Calculated properties

| Crystal | Symmetry | Theory | Result |
|---|---|---|---|
| LaHfRh2 | Cmcm | r²SCAN | intensity reflection coefficient at 450 nm 43 %; intensity reflection coefficient at 550 nm 48 %; intensity reflection coefficient at 633 nm 53 %; intensity reflection coefficient at 650 nm 53 % |
| alpha-rhodium(III) oxide | - | r²SCAN | bulk modulus B0 251 GPa |
| Rb2RhF5 | P4/mmm | r²SCAN | ΔE(VB1–VB2) 0.00 eV |
| tetragonal Ir₅Mg₂SiB₂ | No. 127 | r²SCAN | density of states at the Fermi energy including spin-orbit interaction 0.12 per eV per atom; cohesive energy per atom with spin-orbit coupling (SOC) 5.87 eV/atom |